Computed values

According to revPBE0, ordered Cd0.25Hg0.75Te (Amm2) has a calculated band gap of 0.86 eV.

According to r²SCAN, Ag1 In1 O8 Te2 (C2/m) has a mean atomic volume of 16.0 Å^3/atom.

According to DFT-LDA, Al1 Ni1 Pt1 Ti1 (F-43m) has a mean atomic volume of 13.4 Å^3/atom.

According to GGA-PBEsol, Au2 I6 Ra1 (I4/mmm) has a formation energy from the elements of -0.79 eV atom⁻¹.

At the GGA-PBEsol level, Al1 Cl6 Cs2 Na1 (Fm-3m) shows a low-frequency dielectric constant of 7.4.

At the r²SCAN level, Mo3Ge2Sn (P3m1) shows a density of 7.226 g/cm³, an average distance from each atom to its closest neighbor of 2.603 Å, a unit-cell parameter a of 4.174 Å, a c of 16.81 Å and a mean distance d_avg of the 4 nearest atoms from the Mo site of 2.615 Å.

According to HSE, chalcostibite copper antimony disulfide (Pnma) ((001)-plane biaxial strain: -0.5%) has a calculated band gap of 1.64 eV. In experiments on unstrained CuSbS2 (Pnma), the band gap is 1.5 eV (approximate).

According to SCAN+rVV10, Al3 As2 B1 P2 (Pmm2) has a mean atomic volume of 19.1 Å^3/atom.